O₇P₄S in P1̄, No. 2; r²SCAN+rVV10; electric field gradient V_zz at S: 17.4 ×10²¹ V/m²; sulfur electric field gradient (EFG) asymmetry parameter: 0.11; abs(C_Q) for S: 29.2 MHz; highest ν_NQR(S): 14.6 MHz